## Zr₃SiO (space group Cmcm)
DFT (r2SCAN) results
CIE L*: 77
CIELAB a*: -2
yellowness (b*): 6
CIE 1976 a,b chroma: 7

## C15 GdFe2 (space group Fd-3m)
DFT (r2SCAN) results
CIE L*: 80
CIELAB a*: -2
yellowness (b*): 6
CIE 1976 a,b chroma: 6

## CaMg2Ag4Zn (space group R-3m)
DFT (r2SCAN) results
CIE L*: 87
CIELAB a*: 10
yellowness (b*): 3
CIE 1976 a,b chroma: 10

## Y₂In₃Si₂ (space group C2/m)
DFT (r2SCAN) results
CIE L*: 82
CIELAB a*: 0.00
yellowness (b*): 0.00
CIE 1976 a,b chroma: 0.00

## La₃Ru₃Zn₈ (space group Immm)
DFT (r2SCAN) results
CIE L*: 81
CIELAB a*: 1
yellowness (b*): 2
CIE 1976 a,b chroma: 3

## MgAg₂Sb (space group I4/mmm)
DFT (r2SCAN) results
CIE L*: 78
CIELAB a*: 4
yellowness (b*): 1
CIE 1976 a,b chroma: 4

## Ca₂Pt₄AuSi₃ (space group P-4m2)
DFT (r2SCAN) results
CIE L*: 80
CIELAB a*: 3
yellowness (b*): 12
CIE 1976 a,b chroma: 13

## NbRhZn (space group Imm2)
DFT (r2SCAN) results
CIE L*: 76
CIELAB a*: 2
yellowness (b*): 1
CIE 1976 a,b chroma: 2

## La₆SiP₂Se₃ (space group C2/m)
r2SCAN+rVV10 results
CIE L*: 56
CIELAB a*: -3
yellowness (b*): -9
CIE 1976 a,b chroma: 9

## Pt₃AuB (space group C2/m)
DFT (r2SCAN) results
CIE L*: 81
CIELAB a*: 1
yellowness (b*): 13
CIE 1976 a,b chroma: 13

## Sc₂RhCuAl₄ (space group Amm2)
DFT (r2SCAN) results
CIE L*: 78
CIELAB a*: 0.00
yellowness (b*): 7
CIE 1976 a,b chroma: 7

## Mg₂Ir₅BeB₂ (space group P4/mbm)
DFT (r2SCAN) results
CIE L*: 71
CIELAB a*: 6
yellowness (b*): 3
CIE 1976 a,b chroma: 7

## Rh₁₀BP₄ (space group R-3m)
DFT (r2SCAN) results
CIE L*: 76
CIELAB a*: 1
yellowness (b*): -1
CIE 1976 a,b chroma: 2

## Cs₂CuAmCl₆ (space group Fm-3m)
r2SCAN+rVV10 results
CIE L*: 35
CIELAB a*: -1
yellowness (b*): -5
CIE 1976 a,b chroma: 5

## DyP (space group Fm-3m)
DFT (r2SCAN) results
CIE L*: 65
CIELAB a*: 2
yellowness (b*): 1
CIE 1976 a,b chroma: 2

## LaNiSb₂ (space group I4/mmm)
DFT (r2SCAN) results
CIE L*: 75
CIELAB a*: -5
yellowness (b*): 6
CIE 1976 a,b chroma: 8